With BLYP, we obtain for BaCaHfZrO6 (Pmmm) (remark: doubtful: it includes the strain energy of another functional's geometry) a heat of formation of -3.48 eV/atom.
With DFT-PBE, we obtain for MgPbO2 (P4/nmm) (remark: doubtful: it includes the strain energy of another functional's geometry) a heat of formation of -1.56 eV/atom.
With DFT-PBEsol, we obtain for Ba2SrTi3O9 (Cmm2) a heat of formation of -3.24 eV/atom.
Calculations on Au2In (P63/mmc) with PET-MAD-S 1.6 (machine-learned potential) yield a heat of formation of -0.09 eV/atom.
With DFT-PBEsol, we obtain for InNaO (P-42m) a heat of formation of -0.72 eV/atom.
With DFT-PBEsol, we obtain for Mg5In3 (P3m1) a heat of formation of -0.03 eV/atom.
With DFT-PBE, we obtain for LiMg2Pt (Fm-3m) a heat of formation of -0.62 eV/atom.
Calculations on InGaSeTe (P3m1) with DFT (LDA) (remark: doubtful: it includes the strain energy of another functional's geometry) yield a heat of formation of -0.37 eV/atom.